| Crystal | Symmetry | Method | Remark | Energy of mixing ΔE_mix (reference states: BaCaTe4 and SrCaTe4, both in space group P4/nbm) [meV per atom] |
|---|---|---|---|---|
| BaSrCa2Te8 | P422 | TPSS | doubtful: it includes the strain energy of another functional's geometry | 2.399 |